First-principles data

ZB InAs, point defect Zr<sub>In</sub>, q = +1 by r²SCAN (remark: the host's gap nearly or wholly closes in this functional) -> Zr–As stretching force constant for the 4 nearest As neighbors 6.9 eV/Å²